DFT results

Crystal  Symmetry  Method  Remark  net magnetic moment μ [μB/atom]
TlBiSe$_{2}$  Fd-3m  r2SCAN+rVV10  -  0.00
CuIn$_{3}$S$_{4}$  R3m  DFT (r2SCAN)  -  0.00
GdOBr  P4/nmm  r2SCAN+rVV10  -  0.00
ZnGa$_{5}$O$_{8}$  F-43m  DFT (r2SCAN)  -  0.00
K$_{2}$WMo$_{2}$ReO$_{12}$  R-3m  DFT (r2SCAN)  -  0.00
SrAlSi$_{5}$  Pnma  DFT (r2SCAN)  -  0.00
Sb$_{4}$As$_{2}$Te$_{3}$  C2  r2SCAN+D4  -  0.00
DyIr3Be2  No. 191  DFT (r2SCAN)  4f moments left out  0.00
Cu$_{2}$V$_{2}$Te$_{3}$  P6$_{3}$/mmc  DFT (r2SCAN)  -  0.00
LiBe$_{2}$BO$_{4}$  Pc  DFT (r2SCAN)  -  0.00
Hf$_{2}$Fe$_{3}$Co  P6$_{3}$/mmc  DFT (r2SCAN)  -  1.21
Tl$_{2}$NiGeO$_{6}$  P2$_{1}$/c  r2SCAN+U  -  0.00
Ba$_{2}$HgSi  Fm-3m  DFT (r2SCAN)  -  0.00
KLiBa$_{2}$Ir$_{2}$O$_{9}$  P6$_{3}$/mmc  DFT (r2SCAN)  the magnetic order is undecided  0.00
Ba$_{2}$Pb  C2/m  hybrid DFT (HSE06)  -  0.00
CsBiSc$_{2}$O$_{6}$  R-3  DFT (r2SCAN)  -  0.00
MnPdO$_{4}$  P2/c  r2SCAN+U  -  0.00
YGeTe$_{4}$  P4/nmm  optB86b-vdW  -  0.00
Ta5Sb4  I4/m  DFT (r2SCAN)  -  0.00
Ag$_{2}$HgSiSe$_{3}$S  Cm  r2SCAN+rVV10  -  0.00
HfVO$_{3}$  R3c  hybrid DFT (HSE06)  -  0.00
GaVO$_{4}$  P2$_{1}$2$_{1}$2$_{1}$  DFT (r2SCAN)  -  0.00
Ba(IO$_{3}$)$_{2}$  Cc  r2SCAN+rVV10  -  0.00
orthorhombic LaScO$_{3}$  Pnma  hybrid DFT (HSE06)  -  0.00